First-principles data

At the rVV10 level, In₃Te₄ (R3̄m) (+0.5% equibiaxial strain in (0001)) (remark: without LO-TO splitting) shows a highest zone-center phonon of 137 cm-1. According to PET-OMat-S (machine-learned potential), AuTa (P4/nmm) (keeping the TaPt lattice) (remark: without LO-TO splitting) has a highest zone-center phonon of 160 cm-1. According to PET-MAD-S 1.6 (machine-learned potential), CaF₂MgS (P4mm) (remark: without LO-TO splitting) has a highest zone-center phonon of 476 cm-1. According to PET-OMat-S+D3(BJ) (machine-learned potential), stannite-type Cu₂SiTe₄Zn (+1.2% equibiaxial strain in (100)) (remark: without LO-TO splitting) has a highest zone-center phonon of 354 cm-1.